DFT-PBEsol run on Ta4AuC2As [P-6m2], Si substituting for As, 1 in 4 finished: electronic DOS in a window of about ±0.4 eV centered on the Fermi energy = 0.372 states/eV per atom
DFT-r2SCAN run on AgCo3Ir2 [P3m1, #156], (11-20) surface plane, 8.0-Å-thick slab finished: electronic DOS in a window of about ±0.2 eV centered on the Fermi energy = 0.699 states/eV per atom, spin polarization P close to the Fermi level = -42.32 %, maximum site-projected spin moment = 2.216 μB
DFT-r2SCAN run on MnMgC2O6 [R-3, #148], copper replacing manganese, 1 out of 4 (remark: doubtful: the run may have ended in a false, metastable or unconverged electronic or spin state) finished: substitution energy E_sub = 3.42 eV
WC run on Pt5AlSn [P4/mmm], neutral Al vacancy, 28-atom cell, from the pure elements (remark: doubtful: it includes the strain energy of another functional's geometry) finished: ΔEf = 4.52 eV
SevenNet-l3i5 (machine-learned potential) run on SnAg2MgTe3Se [Cm, #8] finished: incompressibility = 37 GPa
DFT-r2SCAN run on Ca2IrPt3Al4 [P-4m2], neutral Al interstitial, 30-atom cell finished: maximum atomic displacement in the host lattice = 0.545 Å
DFT-PBEsol run on Mg2PbS3 [P-3m1], (11-20) surface, 5.7 Å film finished: calculated minimum vertical band gap = 0.201 eV
DFT-HSE06 run on Cu2GaAl3 [P-4m2], neutral Al vacancy (site 2 of 3), 48-atom cell, from the pure elements (remark: doubtful: it includes the strain energy of another functional's geometry) finished: ΔEf = 2.12 eV
DFT-PBEsol run on Ti4AuAsN2 [P-6m2] finished: elastic stiffness constant C33 = 340.1 GPa, elastic stiffness constant C44 = 91.95 GPa, ν (Hill average) = 0.311, polycrystalline longitudinal sound velocity = 6.172 km s⁻¹, shear sound speed (polycrystalline) = 3.232 km s⁻¹, θD from elastic constants = 460.4 K
r²SCAN+rVV10 run on BeCdZn2S4 [R3m], P substituting for S (next to 1 Be and 3 Zn), 1 in 16 (remark: doubtful: the moment doesn't fit the electron count, so bands are partly filled on this k-mesh) finished: total spin moment per cell = 0.665 μB, maximum site-projected spin moment = 0.158 μB
PET-OMAD-S (machine-learned potential) run on Ga2Ru4Sc3Hf3 [I4/mmm, #139] finished: volume per atom = 16.8 Å^3/atom
DFT-HSE06 run on ordered Ba0.25Ca0.75Se [P4/mmm, #123], (110) surface plane, 6.1-Å-thick slab finished: surface energy γ = 0.30 J/m^2
r²SCAN-L run on OsRb2F6 [Fm-3m, #225] finished: calculated Eg = 0.00 eV
DFT-r2SCAN run on SnNiCuAg [P2_1/m, #11], (010) surface plane, 6.5-Å-thick slab finished: calculated Eg = 0.00 eV
HSE12 run on ullmannite-type BiIrTe, (001) surface plane, 16.3-Å-thick slab finished: calculated Eg = 0.79 eV
r²SCAN+rVV10 run on NbHf4N4 [I4/m, #87], (001) surface plane, 4.5-Å-thick slab finished: electronic DOS in a window of about ±0.2 eV centered on the Fermi energy = 0.579 states/eV per atom
r²SCAN+D3(BJ) run on rhenium ditelluride [P-1, #2] finished: CBM effective mass = 0.91 m_e
DFT-r2SCAN run on NaCdAs [F-43m] finished: incompressibility = 45 GPa
r²SCAN+D3(BJ) run on W2NbC3 [P-6m2, #187], sulfur replacing carbon (next to 6 W), 1 out of 12 finished: substitution energy E_sub = -0.21 eV
DFT-r2SCAN run on VTaSi [P4/nmm, #129], (100) surface plane, 15.8-Å-thick slab finished: electronic DOS in a window of about ±0.2 eV centered on the Fermi energy = 0.613 states/eV per atom
DFT-HSE06 run on WNb3 [R-3m, #166], (0001) surface plane, 5.6-Å-thick slab finished: WF = 3.52 eV
DFT-HSE06 run on MoSc2Si2 [P4/mbm, #127], lutetium replacing scandium, 1 out of 12 finished: substitution energy E_sub = 0.35 eV
MACE-MPA-0+D3(BJ) (machine-learned potential) run on ordered In0.4Al0.6P0.4As0.6 [C2, #5], neutral interstitial phosphorus, 30 atoms per supercell, pure elements as reference finished: ΔEf = 2.22 eV
DFT-HSE06 run on W4Al [I4/m, #87] finished: calculated Eg = 0.00 eV
DFT-r2SCAN run on ScAlO3 perovskite [Pnma], Mn substituting for Al, 1 in 8 finished: total spin moment per cell = 4 μB, maximum site-projected spin moment = 3.371 μB
r²SCAN+D3(BJ) run on hafnium triselenide [P2_1/m, #11], tungsten replacing selenium (site 1 of 3), 1 out of 24 finished: lattice constant a = 5.314 Å, lattice parameter b = 3.693 Å, c-axis length = 9.275 Å, average distance from the dopant atom to the nearest neighboring atom = 2.522 Å, relative change in volume per atom = -3.579 %
optB86b-vdW run on BeAs2 [P2_1/c, #14] finished: calculated Eg = 0.77 eV
r²SCAN+D3(BJ) run on SiP [P-3m1], Ge substituting for Si, 1 in 18 finished: lattice constant a = 3.530 Å, c-axis length = 7.611 Å, mean distance between the dopant and its 4 nearest neighbours = 2.337 Å, relative change in volume per atom = 0.348 %
DFT-r2SCAN run on CuWO4 [P21/c], (001) surface, 5.3 Å film (remark: not the ground state) finished: surface energy γ = 0.40 J/m^2
r²SCAN-L run on AlFr2Sb2 [C2/c, #15], neutral aluminum on the antimony site, 30 atoms per supercell, pure elements as reference (remark: doubtful: it includes the strain energy of another functional's geometry) finished: ΔEf = 0.79 eV
DFT-r2SCAN run on GaIn2N3 [P-4m2, #115], neutral nitrogen vacancy defect (site 1 of 3), 48-atom supercell finished: average outward displacement of the defect's nearest neighbors = -0.012 Å, maximum atomic displacement in the host lattice = 0.141 Å
PBEsol+DMFT run on Al2VO5 [Cmcm] finished: largest lasting magnetic moment of any d shell in the paramagnetic regime = 0.988 μB, maximum short-time (τ = 0) d-shell moment = 1.541 μB